First-principles data

According to r2SCAN+rVV10, a free-standing (001) film of 6 cation layers cut from polar orthorhombic (Pca21) HfO2 (polar axis c, with 4 H2O taken up on each face per 26 Å² cell, faces named by its polarization as cut) (remark: not checked against measurements; the film left that phase as it relaxed, and what it became depends on the search) has a slab energy in excess of the bulk crystal and free H<sub>2</sub>O at 0 K, divided by the total area of both surfaces of -1.038 J m⁻² and a total energy referenced to the bulk monoclinic (P21/c) crystal and isolated H<sub>2</sub>O molecules at T = 0 K of -238.2 meV per cation.
At the ωB97M-V/SMD//B3LYP-D4 level, the reaction of HF<sub>2</sub>⁻ with GeH(GeH<sub>3</sub>)<sub>2</sub>-H (a germanium cluster model) in water that breaks the Ge–H bond (no further explicit waters, etchant at 1 mol/L, direct path with no adduct) (remark: this method missed its lab check; the change with temperature is unreliable; with so few waters the separated reactants lie too high, so the etchant seems too reactive; ωB97M-V's barriers for Ge and SiGe are far above those from measured etch rates) shows a Gibbs free energy barrier at 80 °C (largest rise from the reactants or any preceding minimum) of 131.7 kJ/mol and a log10 of the Eyring rate constant per bond (s⁻¹) at 80 °C and 1 M etchant of -6.6.
According to LAK on r2SCAN geometries, a Ga atom (bonded to 4 O; 3.20 Å from the defect) at interstitial H (charge -1; as a hydroxyl; nearest metals In at 2.6 Å, In at 2.6 Å, In at 3.2 Å, Ga at 3.2 Å and In at 3.3 Å) in amorphous indium-gallium oxide (3:1 In:Ga) (remark: such values missed their lab check; a learned potential made the glass; it may ionize in a larger cell; metals trap two of the electrons, and in HSE06 such forms are almost never as stable as charge +1) has a C_Q(⁷¹Ga) of 20.4 MHz.
According to transition-state theory on optB88-vdW//r2SCAN+rVV10, the reaction O-H* + AlMe2(OiPr) → O-AlMe(OiPr)* + CH4 (AlMe2(OiPr) = isopropoxodimethylaluminium) at a full inhibitor layer of (dimethylamino)trimethylsilane (bound by SiMe3(NMe2) + H* → SiC3H9* + C2H7N; 2.7 per nm²), less one molecule per cell, on amorphous Al2O3 with 7.2 OH per nm² (1.11 nm² cell, gas at 10 Pa) (remark: not checked against measurements; one patch of a glass that a learned potential made; the slab has a lower form; with estimated vibrations) has a log10 of the first-order rate constant for reaction of the adsorbed species, in s⁻¹, at 250 °C of 7.6.
According to r2SCAN, an O<sub>i</sub> center in β-gallium oxide (#12) (charge 0, at a 3-fold site of O, C1 symmetry, atom: the defect's O, with 1 O and 1 Ga as neighbours) has an Einstein frequency along the stiffest axis (all other atoms fixed) of 767 1/cm, a single-atom vibrational frequency along the axis of intermediate stiffness with all other atoms frozen of 462 1/cm and a lowest principal Einstein frequency of the atom with the rest of the lattice held fixed of 213 1/cm.
According to r2SCAN+rVV10//rev-vdW-DF2, CCCC adsorbed on Mo(321) (remark: the same calculation in rev-vdW-DF2 missed its lab check) has a formation energy referenced to gas-phase CH<sub>4</sub> and H<sub>2</sub> of 4.87 eV.
According to transition-state theory on rev-vdW-DF2//r2SCAN+rVV10, the reaction SiCl2(g) + H* → SiHCl2* (insertion in a surface bond) at a surface Ge atom on H-covered Ge(110) (1.36 nm² cell) (remark: not checked against measurements) has a log rate (base 10, s⁻¹ per free site) with the gas at 1 Torr as the initial state, at 300 °C of -0.2, a log rate (base 10, s⁻¹ per free site) with the gas at 1 Torr as the initial state, at 400 °C of 0.0, a log rate (base 10, s⁻¹ per free site) with the gas at 1 Torr as the initial state, at 500 °C of 0.3, a log10[k(300 °C)/s⁻¹], starting from the adsorbed state of 6.2, a log10[k(400 °C)/s⁻¹], starting from the adsorbed state of 7.1 and a log10[k(500 °C)/s⁻¹], starting from the adsorbed state of 7.8.
At the ωB97M-V//ωB97X-D3(BJ) level, gaseous IrCp(N2) (name: (cyclopentadienyl)(dinitrogen)iridium) shows a spin multiplicity of the lowest electronic state of 3.
At the r2SCAN+rVV10 level, Si2Cl6 adsorbed on Si(100)-(2×1), with one H on each dimer atom (coverage 0.85 per nm², intact) (remark: not checked against measurements) shows a binding energy to the surface (negative if bound) of -0.47 eV.
According to r2SCAN, an O atom (bonded to 3 In and 1 Ga; 2.74 Å from the defect) at interstitial H (charge -1; as a hydroxyl; nearest metals Zn at 2.3 Å, In at 2.6 Å, In at 2.7 Å, In at 3.0 Å and In at 3.0 Å) in amorphous In-Ga-Zn oxide (In:Ga:Zn = 2:1:1) (remark: not checked against measurements; a learned potential made the glass; it may ionize in a larger cell; metals trap two of the electrons, and in HSE06 such forms are almost never as stable as charge +1; without the cell's charged background, about 0.2 eV higher per unit of positive charge; with the core hole its sign may differ) has an O 1s binding energy shift in the initial-state approximation, relative to the O mean in the pristine film of -0.09 eV and an initial-state contribution to the O 1s binding energy shift, referenced to the same atom with no defect present of -0.43 eV.
According to HSE06 on r2SCAN geometries, a Zn atom (neighbours O at 1.98, 2.03, 2.04 and 2.14 Å; H at 1.71 Å; nearest metal Ga at 2.84 Å; 1.71 Å from the defect) at interstitial H (charge -1; as H on metal; nearest metals Zn at 1.7 Å, Ga at 1.8 Å, Zn at 2.7 Å, Ga at 2.9 Å and Zn at 3.0 Å) in InGaZnO<sub>4</sub> in the amorphous state (remark: such values missed their lab check; a learned potential made the glass; usually not the lowest form at this charge) has a ⁶⁷Zn NQCC (C_Q) of -14.6 MHz and an asymmetry parameter η of the electric field gradient tensor of 0.79.
According to HSE06 ΔSCF, a Si atom (bonded to 4 Si at 2.35 to 2.39 Å; 2.3 Å from the defect's centre; 3.3 Å into the Si from the interface) at a Si vacancy (charge -1; spin moment 1 μB; 4.8 Å into the Si from the interface) in a stack of SiO<sub>2</sub>/Si(001) stack (structure 3) (remark: atoms' shifts narrowly missed their lab check; one small model of the interface; the mean of any spin-split line; atoms move off their sites; the frozen core made Si's shifts 12% too large in test molecules) has a Si 2p core-level shift relative to the mean binding energy inside defect-free Si of -0.42 eV.
At the scalar-relativistic r2SCAN level, a pair of neutral Os and Pb atoms in vacuum (lowest state identified, atoms colliding head-on, vs. initial relative kinetic energy) (remark: not checked against measurements; lacks spin-orbit coupling, which matters here) shows a minimum interatomic separation R<sub>min</sub> in a collision at 1 eV of 2.021 Å, a minimum interatomic separation R<sub>min</sub> in a collision at 3 eV of 1.946 Å, a minimum interatomic separation R<sub>min</sub> in a collision at 10 eV of 1.787 Å, a minimum interatomic separation R<sub>min</sub> in a collision at 30 eV of 1.573 Å and a minimum interatomic separation R<sub>min</sub> in a collision at 100 eV of 1.295 Å.
According to HSE06 (relaxed in HSE06), O vacancy in a-In<sub>2</sub>O<sub>3</sub> (180-atom supercell, sample 7, E<sub>F</sub> at the CBM, referenced to ½O<sub>2</sub>) (remark: a learned potential made the glass; not checked against measurements; corrected for the glass's own relaxation) has an E<sub>form</sub>,min + E<sub>mig</sub> (long-range), charge +2 of 2.69 eV.
According to ωB97X-D3(BJ), gaseous BHI⁻ (singlet, anion of: hydridoiodoboron) has an E<sub>ZPE</sub> of 0.218 eV.
According to PBE0-D3(BJ)//ωB97X-D3(BJ), electron-impact dissociative attachment of ZnFCl gas forming ZnF and Cl⁻ (remark: not checked against measurements) has a thermodynamic threshold energy at 0 K of 0.79 eV.
According to RPBE ΔSCF on r2SCAN+rVV10 geometries, a surface Al atom (bonded to 6 Ru and 2 Al, and to Si of the adsorbate; 0.2 Å above the adsorbate-free surface's top heavy atom) beside reacted SiH3(NiPr2) (split into C6H15NSi (on Al and Ru) and 2 × H (on Ru)) on bare RuAl(110) (coverage 1.00 per nm²) (remark: its lab check passed, but had no case like this; other products may be lower) has a XPS chemical shift of Al 2p3/2 from the substrate component of 0.66 eV.
At the ωB97M(2)//PBE0-D3(BJ) level, the gas-phase reaction MoBr4 → MoBr3 + Br (remark: not checked against measurements) shows a molar reaction enthalpy at 298 K of 282.0 kJ/mol.
According to DD-RSH-CAM, a F<sub>As</sub> center in ordered In<sub>0.75</sub>Al<sub>0.25</sub>As (#215) (ordered phase of the alloy) (remark: spin-orbit coupling matters here, and is left out) has a (0/2+) charge transition level above the VBM of 0.47 eV and a (0/2+) charge transition level below the CBM of 0.68 eV.
According to LDA, vacancy-compensated antipolar Pbca-Hf<sub>0.5</sub>Zr<sub>0.5</sub>O<sub>2</sub> (3.12 cation% Al, 3.12 cation% Y, 1.56% of O sites vacant) (cell and ions relaxed to zero stress, single Hf<sub>15</sub>Zr<sub>15</sub>AlYO<sub>63</sub> SQS cell) (remark: not checked against measurements) has a smallest of the three pseudocubic lattice parameters of 4.971 Å, a median of the three pseudocubic lattice parameters of 5.023 Å and a long-axis lattice parameter of the pseudocubic cell of 5.185 Å.
According to rev-vdW-DF2, CH<sub>2</sub>CHCH adsorbed on Si-terminated MnP-type RhSi(011) (axes b < a < c) has a closest C(ads)–Si(surf) contact of 1.88 Å, a closest C(ads)–Rh(surf) contact of 2.31 Å, a C–H bond length in the adsorbate of 1.10 Å and a r<sub>max</sub>(C–C), adsorbate-internal bonds of 1.50 Å.
At the HSE06 ΔSCF level, an O atom (bonded to 2 Si at 1.60 Å with an angle of 166°; 1.3 Å into the amorphous SiO2 from the interface) in a stack of a-SiO<sub>2</sub> on a-InGaZnO<sub>4</sub> (model 2) (remark: atoms' shifts narrowly missed their lab check; one small model of the interface; includes this model's interface dipole) shows an O 1s binding energy shift relative to the average inside the amorphous InGaZnO<sub>4</sub> of 1.91 eV.
At the PBEsol ΔSCF on r2SCAN+rVV10 geometries level, a Cl atom (in Cl2HSi; bonded to Si; one of 2 alike) of the adsorbed product of the step O-H* + SiHCl3 → O-SiHCl2* + HCl on OH-terminated α-cristobalite SiO<sub>2</sub>(101) bearing 4.9 single Si–OH groups per square nanometer (adsorbed at an areal density of 0.61/nm²) (remark: its lab check passed, but had no case like this; the product may have lower forms) shows a Cl 2p3/2 core-level binding energy (CLBE, from the surface's pre-adsorption vacuum level, aligned to one measured peak) of 206.42 eV.
At the r2SCAN+rVV10 with PBEsol's Born charges and ε∞ level, rutile TiO<sub>2</sub> codoped with 1 Zn_Ti and 1 W_Ti per 8 f.u. (lowest-energy config. found, zero-stress cell, s.g. Cm, ideal-rutile axes a ≤ b, monodomain, const. strain, 0 K) (remark: this method missed its lab check; a very soft mode makes the permittivity uncertain along one axis; functionals give different space groups; the cell is polar, so this may be a frozen ferroelectric's response; undoped rutile TiO2 comes out much too soft) shows a static relative permittivity ε<sub>r</sub> (lowest principal value) of 72.2, an intermediate principal value of the static permittivity tensor of 89.7 and an ε<sub>static</sub> (largest eigenvalue) of 331.